Task: estimate the HSE06 result for 4H-SiC.
Answer: calculated minimum direct band gap 4.38 eV
Experimentally, SiC (cubic, F-43m) has a smallest direct gap of 6.0 eV (300 K).

Q: What does HSE06 give for DyScS<sub>3</sub> (space group Pnma, #62) (remark: 4f levels left out)?
A: The calculated minimum direct band gap is 2.93 eV.

Q: What does HSE06 give for Zr<sub>3</sub>GeO<sub>8</sub> (space group I-42m, #121)?
A: The calculated minimum direct band gap is 5.93 eV.

Q: What does HSE06 give for CoSc<sub>3</sub>O<sub>6</sub> (space group R-3, #148)?
A: The calculated minimum direct band gap is 4.54 eV.

Q: What does HSE06 give for Mg<sub>2</sub>Au<sub>3</sub>NbO<sub>6</sub> (space group C2/m, #12)?
A: The calculated minimum direct band gap is 1.72 eV, the calculated E<sub>g</sub> (with SOC) is 1.43 eV, the volumetric mass density is 8.89 g/cm3 and the decomposition energy ΔE<sub>d</sub> (compound minus competing phases) is 54 meV per atom.

Q: What does HSE06 give for LuGaO3 (space group P63cm)?
A: The calculated minimum direct band gap is 4.60 eV and the calculated E<sub>g</sub> (with SOC) is 4.56 eV.

Q: What does HSE06 give for Sr<sub>3</sub>WO<sub>6</sub> (space group P2<sub>1</sub>/c, #14)?
A: The calculated minimum direct band gap is 4.74 eV.

Task: estimate the HSE06 result for CdInAsTe (space group Pmn2<sub>1</sub>, #31).
Answer: calculated minimum direct band gap 0.75 eV and calculated E<sub>g</sub> (with SOC) 0.54 eV